First-principles data

sederholmite (NiSe), pressure: 3 GPa; DFT-LDA; electronic DOS in a window of about ±0.2 eV centered on the Fermi energy 0.597 states/eV per atom; Fermi-surface average of v$_F$ 4.514 10⁵ m/s
TaSi$_4$C$_5$ (P3m1), (0001) biaxial strain, ε = -1.5%; r2SCAN meta-GGA; electronic DOS in a window of about ±0.2 eV centered on the Fermi energy 0.273 states/eV per atom; strain energy E$_s$ 9.025 meV per atom; average of the two in-plane principal stresses (tension taken as positive) -8.621 GPa